formula & space group & method & bulk modulus [GPa] \\
\hline
CrGaNbVO$_8$ & Cm & PBEsol & 95 \\
ordered Ta$_{0.5}$Nb$_{0.5}$Co$_3$ & Fm$\bar{3}$m & HSE06 & 275 \\
Sr$_2$PtAgN & P4/mmm & HSE06 & 65 \\
Rb$_2$ZrF$_4$Cl$_2$ & C2/m & SevenNet-0 (machine-learned potential) & 14 \\
ZrTiZnN & P2/m & PET-OMat-S (machine-learned potential) & 118 \\
Y$_2$ScZn & P4mm & PBEsol & 53 \\
SrAgCuZn & R3m & PBEsol & 50 \\
In$_2$AlGa$_3$As$_4$P$_2$ & Cm & PBEsol & 68 \\
YTi2TaO8 & I-4m2 & PBEsol & 196 \\
Ti$_5$TaAu$_2$ & P$\bar{4}$m2 & PET-OMat-S (machine-learned potential) & 147 \\
LaGaSe2 & R-3m & PET-OMat-S (machine-learned potential) & 33 \\
Co2Ge2Si & P-3m1 & HISS & 194 \\
LaHgO$_6$I & P312 & MACE-MPA-0 (machine-learned potential) & 96 \\
ZrTi2S5Se & P3m1 & rVV10 & 40 \\
Li$_2$CaPbBr$_6$ & R3 & PET-OMAD-S (machine-learned potential) & 22 \\
NbTa$_4$Mo & P3m1 & PBEsol & 214 \\
InAl$_5$AsSb$_5$ & P3m1 & PET-OMat-S+D3(BJ) (machine-learned potential) & 54 \\
Ga$_5$AlP$_3$N$_3$ & P3m1 & PET-MAD-S 1.6 (machine-learned potential) & 116 \\
Cs2IrClBr5 & I4mm & PET-OMat-S (machine-learned potential) & 8 \\
YCd$_2$PO$_6$ & R$\bar{3}$ & SevenNet-l3i5+D3(BJ) (machine-learned potential) & 188 \\
NbMo$_3$ & Fm$\bar{3}$m & PBEsol & 256 \\
Ti2In & P63/mmc & r2SCAN & 114 \\
Cs$_2$RbIr$_3$S$_6$ & Cm & PBEsol & 77 \\
Cd$_4$ZnHgSe$_6$ & Cm & PET-OMAD-S (machine-learned potential) & 52 \\
ordered Mg$_{0.5}$Zn$_{0.5}$SnSe$_{1.5}$Te$_{0.5}$ & Cm & MACE-MPA-0 (machine-learned potential) & 23 \\
Nb$_2$VAl$_3$ & C2/m & HSE06 & 156 \\
Lu$_2$SiS & R$\bar{3}$m & HSE06 & 73 \\
CaHgF$_4$ & P4/mmm & BLYP & 95 \\
ScHfIrCu & F-43m & PBEsol & 160 \\
ordered Nb$_{2.5}$Ta$_{0.5}$Ir & P$\bar{4}$m2 & SevenNet-l3i5 (machine-learned potential) & 230 \\
TiPdAl & P$\bar{6}$2m & PBEsol & 142 \\
SrIrAs & P63/mmc & HSE12s & 92 \\